{"formula": "amorphous InGaZnO4 (a-InGaZnO4)", "case": "O atom (of a hydroxyl; neighbours Ga at 1.92 Å (which has 4 O), In at 2.21 Å (6 O), Zn at 2.29 Å (5 O); H at 0.982 Å; 0.98 Å from the defect) at interstitial H (charge +1; as a hydroxyl; nearest metals Zn at 2.2 Å, Ga at 2.3 Å, In at 2.4 Å, In at 2.6 Å and Zn at 2.7 Å)", "xc": "r2SCAN with a full core hole", "remark": "such values missed their lab check; a learned potential made the glass", "O K-edge absorption onset shift relative to the same atom without the defect [eV]": 2.14, "E_centroid(with defect) − E_centroid(without defect) for the same atom's O K-edge absorption [eV]": 0.85}
{"formula": "reaction 1/2 [RhCl(PF3)2]2(g) + 1/3 NH3(g) → Rh(s) + 2 PF3(g) + 1/6 N2(g) + HCl(g)", "xc": "CCSD(T) with measured sublimation enthalpies", "change in enthalpy on reaction, ΔH, at 298 K [eV]": 1.09}
{"formula": "gaseous AlCl(AsH3)", "case": "name: (arsine)chloroaluminium", "xc": "r2SCAN-D4//ωB97X-D3(BJ)", "remark": "not checked against measurements", "vertical ionization energy [eV]": 8.16, "adiabatic ionization potential [eV]": 7.41, "electron affinity (adiabatic) [eV]": 0.54, "vertical detachment energy of the anion [eV]": 0.77}
{"formula": "OZn", "case": "point defect P(O)", "xc": "DFT (r2SCAN)", "number of unpaired electrons (q = +4)": 1, "number of unpaired electrons (q = 0)": 1, "number of unpaired electrons (q = -1)": 0.0}
{"formula": "bare Ru(0001) vs. methylated a-SiO2 as a SiOCH model (2.8 nm⁻² Si-CH3, 1.4 nm⁻² OH)", "case": "initial uptake of RuO4 after the inhibitor aniline (100 Pa; a full layer wherever it stays), precursor pressure of 10 Pa", "xc": "transition-state theory on rev-vdW-DF2//r2SCAN+rVV10 (no better than guessing on published processes)", "remark": "this method missed its lab check on sticking probabilities; first steps on ideal surfaces, not a film's selectivity; one patch of a glass that a learned potential made; the slab may have a lower form; this approach missed its lab check on selectivity; uptake on Ru(0001) may be too high; uptake on SiOCH is rough", "orders of magnitude by which uptake on Ru(0001) is faster than on SiOCH at 150 °C": 13.8, "orders of magnitude by which uptake on Ru(0001) is faster than on SiOCH at 250 °C": 11.9, "orders of magnitude by which uptake on Ru(0001) is faster than on SiOCH at 350 °C": 10.6}
{"formula": "BaCuSb", "sg": "P63/mmc", "case": "r2SCAN structure", "xc": "r2SCAN + Boltzmann transport with a constant mean free path", "remark": "this method missed its lab check; without dispersion, so weakly bound layers or chains may lie too far apart; its Fermi surface is small, so slight doping could change this greatly; it has a gap, or nearly one, in some functional, so may be no metal; the mean Hall coefficient's sign depends on the scattering that is assumed; the bands' parts of the mean Hall coefficient nearly cancel, so unequal scattering could change even its sign; so anisotropic that a polycrystal's value can lie far from the mean", "low-field ordinary Hall constant at 295 K for a field applied along the a direction (positive if hole-like) [×10⁻¹⁰ m³/C]": -156, "ordinary weak-field Hall coefficient at 295 K with the field along the c axis (negative for electron-like carriers) [×10⁻¹⁰ m³/C]": 183, "direction-averaged ordinary low-field Hall coefficient RH at 295 K (negative for electrons) [×10⁻¹⁰ m³/C]": -42.9}
{"formula": "gaseous Al(nPr)Cl2", "case": "name: dichloro(propyl)aluminium", "xc": "binary-encounter-Bethe (BEB) theory on Hartree-Fock orbitals with an ωB97M-V threshold", "remark": "not checked against measurements", "12 eV total electron ionisation (EI) cross-section [Å²]": 0.214, "15 eV total electron ionisation (EI) cross-section [Å²]": 1.70, "20 eV total electron ionisation (EI) cross-section [Å²]": 5.70, "30 eV total electron ionisation (EI) cross-section [Å²]": 11.2, "50 eV total electron ionisation (EI) cross-section [Å²]": 15.7, "70 eV total electron ionisation (EI) cross-section [Å²]": 16.5}
{"formula": "180° polarization domain wall on the (010) plane of orthorhombic ZrO2 (space group No. 29, Pca2_1)", "case": "half-cell-shifted polar layers with the tetragonal pattern kept, -2% in-plane biaxial strain, plane ⊥ polar axis", "xc": "r2SCAN+rVV10", "mean Zr bond length inside a domain [Å]": 2.143, "average zirconium bond length at the domain wall [Å]": 2.176, "average Zr bond length in the activated state for wall propagation [Å]": 2.221}
{"formula": "bare Mo(110) slab", "case": "reaction Hf(NMe2)4 → C8H23HfN4* + H* (by C-H scission; Hf(NMe2)4 = tetrakis(dimethylamido)hafnium) at a full inhibitor layer of butylphosphonic acid (bound by BuPO3H2 → PC4H10O3* + ½ H2; 5.9 per nm²), 10 Pa gas pressure, 1.54 nm² cell", "xc": "transition-state theory on optB88-vdW//r2SCAN+rVV10", "remark": "not checked against measurements; a surface atom is drawn up, over an unknown barrier; from a constrained structure, not a true saddle; its electronic state is in doubt; the inhibitors move aside, over an unknown barrier; with estimated vibrations", "base-10 logarithm of the unimolecular rate constant from the adsorbed state in s⁻¹ at 250 °C": -84.5}
{"formula": "bcc Mo(110) / L12 Ni3Si(111) junction", "case": "bottom-to-top order, 12:4 surface-cell match, maximum strain 2.5%, 7° twist between close-packed rows of successive crystals", "xc": "DFT (PBEsol)", "remark": "the same calculation in r2SCAN missed its lab check; an idealized interface", "Wa for Ni3Si over Mo [J m-2]": 4.60}
{"formula": "Sc-substituted wurtzite AlN (16.7% of all cation sites) with neighboring c-plane cation layers filled one by one", "case": "supercell of Al40Sc8N48, σij = 0 for all components", "xc": "DFT-LDA", "remark": "the same calculation in r2SCAN+rVV10 missed its lab check", "electromechanical coupling factor kt² [%]": 9.4}
{"formula": "YPdGa2", "sg": "Cmcm", "case": "r2SCAN structure, axes a < c < b", "xc": "hybrid DFT (HSE06)", "average carrier speed at the Fermi level [×10⁵ m/s]": 7.23}
{"formula": "bare W(110)", "case": "reaction [C11H19O2]* + Hf(NMe2)4 → NMe2* + [C11H19O2]Hf(NMe2)3* (Hf(NMe2)4 = tetrakis(dimethylamido)hafnium) at a full inhibitor layer of 2,2,6,6-tetramethyl-3,5-heptanedione (enol) (bound by Hthd → C11H19O2* + ½ H2; 1.3 per nm²), 1.48 nm² cell", "xc": "rev-vdW-DF2//r2SCAN+rVV10", "remark": "not checked against measurements; from a constrained structure, not a true saddle", "transition-state level, with the zero of energy at the separated reactants [eV]": 4.40, "activation barrier from the adsorbed state [eV]": 5.11}
{"formula": "chlorinated (-111) facet of m-HfO2 carrying 9.2 Cl per square nanometre", "case": "ligand transfer Cl* + Hhfac → hfac* + HCl, which hands hfac to a top Hf atom (originally bonded to 4 O and 3 Cl), cell area 1.31 nm²", "xc": "transition-state theory on r2SCAN+rVV10", "remark": "this method missed its lab check on barriers; a lower path may exist; includes the strain of a crowded layer; the saddle may be that of another motion", "log10 of the pseudo-first-order rate constant in s⁻¹ per free site, from the gas at 1 Torr and 150 °C": -9.7, "log10 of the pseudo-first-order rate constant in s⁻¹ per free site, from the gas at 1 Torr and 250 °C": -7.9, "log10 of the pseudo-first-order rate constant in s⁻¹ per free site, from the gas at 1 Torr and 350 °C": -6.6, "log10 of the rate constant (s⁻¹) from the adsorbed state at 150 °C": -2.9, "log10 of the rate constant (s⁻¹) from the adsorbed state at 250 °C": 0.0, "log10 of the rate constant (s⁻¹) from the adsorbed state at 350 °C": 2.0}
{"formula": "zincblende Ge0.5Si0.5", "case": "point defect Al(Si)", "xc": "hybrid DFT (HSE06)", "remark": "may be too deep; not checked against measurements", "charge-state transition level (0/-) referenced to the VBM [eV]": 0.14, "charge-state transition level (0/-) under the CBM [eV]": 0.96}
{"formula": "gaseous PtBr2⁺", "case": "doublet, cation of: platinum dibromide", "xc": "ωB97X-D3(BJ)", "remark": "a ground state's spin is unsure", "shortest Pt–Br bond length (central atom to ligand) [Å]": 2.230, "longest Pt–Br distance from the central atom to a ligand [Å]": 2.262, "bromine–platinum–bromine angle [degrees]": 102}
{"formula": "A15 Mo3Si", "sg": "Pm-3n", "xc": "optB88-vdW//rev-vdW-DF2", "enthalpy of formation [eV/atom]": -0.25, "measured": "formation enthalpy = -116.3 kJ/mol (cubic, 298 K)"}
{"formula": "gaseous SnCl(OiPr)", "case": "name: chloro(isopropoxo)tin", "xc": "ωB97M-V//ωB97X-D3(BJ)", "remark": "not checked against measurements", "electron affinity (adiabatic) [eV]": 1.12}
{"formula": "amorphous oxide of In and Zn in the atomic ratio 1:5", "case": "H on metal at interstitial H (charge -1)", "xc": "LAK on r2SCAN geometries", "remark": "such values missed their lab check, which had only other elements; a learned potential made the glass; most sites probably have a lower form", "²H nuclear quadrupole coupling constant C_Q (mean absolute value, 8 sites) [MHz]": 0.059, "²H quadrupole coupling e²qQ/h (C_Q), smallest magnitude among 8 sites [MHz]": 0.048, "largest ²H NMR quadrupolar coupling magnitude C_Q in a set of 8 sites [MHz]": 0.079, "1σ spread in the magnitude of C_Q(²H) across 8 sites [MHz]": 0.011}
{"formula": "gas-phase ion-pair formation e⁻ + GaMe(hfac) → GaMe⁺ + hfac⁻ + e⁻", "case": "hfac: hexafluoroacetylacetonato", "xc": "PBE0-D3(BJ)//ωB97X-D3(BJ)", "remark": "not checked against measurements", "Eth (thermochemical, 0 K) [eV]": 7.13}
{"formula": "cubic Ge", "sg": "Fd-3m", "case": "V_Ge at an undissociated perfect screw dislocation, Burgers vector 1/2⟨110⟩, line along ⟨110⟩, core structure: glide set, reconstructed with a double period, one defect per 16.1 Å of line", "xc": "DFT (r2SCAN)", "remark": "this method missed its lab check in Si; the clean core has a lower form", "defect–dislocation binding energy at EF = EV + 0.05 eV, positive for attraction [eV]": 1.78, "defect–dislocation binding energy at EF = EV + 0.15 eV, positive for attraction [eV]": 1.75}
{"formula": "SiIN(CH3)2* dissociation into SiN(CH3)2* and I* on the Si-terminated C49-TiSi2(021) surface (a < c < b)", "xc": "RPBE//rev-vdW-DF2", "intrinsic activation energy of the surface step, from the adsorbed reactant [eV]": 0.14}
{"formula": "gas-phase reaction ZnCl(OEt) → ZnCl(OH) + C2H4", "xc": "transition-state theory on PBE0-D3(BJ)", "remark": "not checked against measurements", "log10(k∞/s⁻¹) at 200 °C": -14.0, "log10(k∞/s⁻¹) at 300 °C": -9.2, "log10(k∞/s⁻¹) at 400 °C": -5.8}
{"formula": "monoclinic ordered Sc0.125Al0.875N", "sg": "Cm", "case": "point defect Ni(i), ordered alloy, elemental reference states for all atomic chemical potentials", "xc": "hybrid DFT (HSE06)", "remark": "a lower state may be missing; a hybrid suits this metal reservoir poorly; not checked against measurements", "formation energy E_f of the defect with charge -2 for a Fermi level at the top of the valence band [eV]": 14.14}
{"formula": "an isolated pair of neutral Fe and Ge atoms", "case": "lowest electronic state found, head-on collision, by centre-of-mass energy", "xc": "scalar-relativistic MP2", "remark": "not checked against measurements; less sure, as one determinant describes the pair poorly", "distance of closest approach r0 at E = 3 eV [Å]": 1.681, "distance of closest approach r0 at E = 30 eV [Å]": 1.232}
{"formula": "C at the fcc Ir Σ5 (310)[001] symmetric tilt GB", "case": "Ir substitutional site, 1.0 Å off the boundary plane, 1 solute/0.94 nm²", "xc": "DFT (r2SCAN)", "remark": "this method missed its lab check; the solute relaxes over 1 Å off that site", "energy change on moving the solute from an interstitial site in bulk Ir to the segregation site [eV]": -0.70}
{"formula": "alpha-quartz O2Si", "case": "point defect Sc(Si), charge 0, spin 1/2, about C1 symmetry, nucleus: Si with 4 O at 1.60 to 1.63 Å, 3.47 Å from the atom with the most spin", "xc": "DD-PBE0 on HSE06 geometries", "remark": "HSE06, which gave the structure, may spread the hole too far", "spin density integrated over the atom's Voronoi cell [electrons]": -0.001}
{"formula": "Sb in place of one Zr atom 4.3 Å below the Si-terminated ZrSi2(021) surface", "case": "axes c < a < b", "xc": "BEEF-vdW on rescaled rev-vdW-DF2 geometries", "remark": "the same calculation in rev-vdW-DF2 missed its lab check on pure metals", "ΔE for host + SbH3(g) → host with Sb in place of one Zr + 3/2 H2(g) + Zr(s) [eV]": 3.82}
{"formula": "reaction Ni(iPr-dad)2* → Ni(CH3CH(CH2)NCHCHNCH(CH3)CH3)(iPr-dad)* + H* on Ni-terminated δ-Ni2Si(100) (axes b < a < c)", "case": "iPr-dad: 1,4-diisopropyl-1,4-diazabutadiene", "xc": "rev-vdW-DF2", "remark": "the barrier may be too low, as DFT didn't follow the whole path", "length of the breaking C-H bond in the transition state [Å]": 1.73, "transition-state imaginary-mode wavenumber with immobile slab atoms, sign dropped [cm^-1]": 715, "net Bader charge of the adsorbate at the transition state [e]": -0.17, "zero-point vibrational energy correction to the forward reaction barrier [eV]": -0.09}
{"formula": "dissociation of adsorbed CH3N into adsorbed CH3 and N on the Al/Sc-terminated Al3Sc(111) surface", "xc": "RPBE//rev-vdW-DF2", "intrinsic activation energy of the surface step, from the adsorbed reactant [eV]": 1.90}
{"formula": "ML GeS (structure type: SnS)", "case": "at +4% strain along the zigzag axis with the other axis held, in a form with the polar displacement turned along the zigzag axis, on the polar form's lattice", "xc": "DFT-LDA", "remark": "not checked against measurements", "energy referenced to the polar state [meV per 4-atom cell]": 38.71}
{"formula": "electron-induced ion-pair dissociation of gaseous Ni(CO)2(PH3) into PH3⁺ and Ni(CO)2⁻", "xc": "CCSD(T)//ωB97X-D3(BJ)", "remark": "not checked against measurements; some of this molecule's thresholds have a large triples correction; spin-contaminated", "Eth (thermochemical, 0 K) [eV]": 10.64}